Computed values

Calculations on Cd$_{5}$Te$_{4}$S (P3m1) with DFT-HSE06 yield a least vertical distance from the holes' band to the next, near its edge, in HSE06 of 0.12 eV.